When the (001) surface of RuN2 in Pnnm (4.0 Å film) is calculated with DFT-r2SCAN, the workfunction is 3.67 eV.
When the CuIn3La3Rh2 (10-10) surface in P-62m, #189 (t_film = 13.0 Å) is calculated with vdW-DF2, the workfunction is 3.16 eV.
We ran HSEsol on the (110) surface of MoPt in Pmma (7.0 Å film) and found that its workfunction is 4.65 eV.
When the Ga4LaTi2 (1 0 1) surface in I4/mmm, #139 (t_film = 12.7 Å) is calculated with HISS, the workfunction is 4.43 eV.
When the (100) surface of NiBi4 in P4/nbm (13.0 Å film) is calculated with DFT-r2SCAN, the workfunction is 3.96 eV.
When the AsDyO4 (1 1 0) surface in I4_1/amd, #141 (t_film = 5.0 Å) is calculated with DFT-PBEsol, the workfunction is 6.02 eV.
When the 9R Li (0001) surface in R-3m, #166 (t_film = 7.4 Å) is calculated with BLYP, the workfunction is 2.93 eV. Experiment gives Li (bcc, Im-3m) a work function of 2.9 eV (polycrystal, field emission).
We ran DFT-PBEsol on the NPtV3 (1 0 0) surface in C2/m, #12 (t_film = 8.8 Å) and found that its workfunction is 4.88 eV.
When the Z-phase CrNNb (1 0 1) surface (t_film = 8.3 Å) is calculated with DFT-HSE06, the workfunction is 4.17 eV.
When the Ga3NiSi2Y3 (10-10) surface in P-62m, #189 (t_film = 17.6 Å) is calculated with DFT (LDA), the workfunction is 3.29 eV.
We ran r2SCAN+SOC on the Ir2Si2Sr (1 0 0) surface in I4/mmm, #139 (t_film = 16.4 Å) and found that its workfunction is 4.09 eV.
We ran DFT-PBEsol on the (110) surface of Pb6S5 in C2/m (17.6 Å film) and found that its workfunction is 3.24 eV.
We ran vdW-DF3-opt2 on the NiPSc (0 1 0) surface in Pnma, #62 (t_film = 5.6 Å) and found that its workfunction is 4.24 eV.
When a (110)-oriented slab of AuZn2Zr (roughly 9 Å in thickness, outermost Zn sites occupied by Ga) is calculated with DFT-HSE06, the workfunction is 4.26 eV.
When the MnPt2Sc (1 0 0) surface in I4/mmm, #139 (t_film = 8.2 Å) is calculated with DFT-HSE06, the workfunction is 4.11 eV.
When the (11-20) surface of Ti2Cr2C3N in R-3m (7.3 Å film) is calculated with DFT-r2SCAN, the workfunction is 4.27 eV.
When the Pt4Rh4Ru (1 0 0) surface in I4/mmm, #139 (t_film = 12.2 Å) is calculated with DFT-HSE06, the workfunction is 4.71 eV.
When the (101) surface of TaW4Mo5 in P4/mmm (9.3 Å film) is calculated with DFT-PBEsol, the workfunction is 4.02 eV.
When a (100)-oriented slab of Hf5In2 (~13 Å thick ({211} of the parent cubic lattice), outermost Hf replaced by Nb) is calculated with DFT-HSE06, the workfunction is 3.83 eV.
When the (010) surface of HfPdSi2 in Pmc21 (20.9 Å film) is calculated with r2SCAN+rVV10+SOC, the workfunction is 3.52 eV.
When the CrB-type AlHf (1 1 0) surface (t_film = 6.2 Å) is calculated with vdW-DF-cx, the workfunction is 3.56 eV.
When a Zn dopant on an Au site (ZnAu) in a sheet of Au2BrI (12.5% Zn-doped) is calculated with DFT-HSE06 (remark: doubtful), the workfunction is 4.40 eV.
We ran DFT-PBEsol on a (110)-oriented slab of Al2CoFe (roughly 8 Å in thickness, outermost Co sites occupied by Ni) and found that its workfunction is 4.85 eV.
We ran DFT-r2SCAN on the AlGaInSb3 (0 1 0) surface in Amm2, #38 (t_film = 8.7 Å) and found that its workfunction is 4.47 eV.